{"formula": "InY3", "sg": "P4/mmm", "xc": "PET-OMat-S (machine-learned potential)", "bulk modulus [GPa]": 44}
{"formula": "AuI3Rb4", "sg": "Cmmm", "case": "at 4 GPa", "xc": "PBEsol", "average ε_∞": 3.541, "polarization-averaged long-wavelength refractive index": 1.882}
{"formula": "TiWP2", "sg": "P-3m1", "xc": "PBEsol+SOC", "density of states within about 0.2 eV of the Fermi energy [states/eV per atom]": 0.380, "⟨v_F⟩ [10⁵ m/s]": 2.993}
{"formula": "Cu3LiTe4Ti", "sg": "P-43m", "xc": "PET-MAD-S 1.6 (machine-learned potential)", "heat of formation [eV atom⁻¹]": -0.55}